DFT results

Task: estimate the r²SCAN result for the (11-24) surface of ScZr₇Al₆ (P-6m2, hexagonal).
Answer: specific surface energy 2.0 J/m2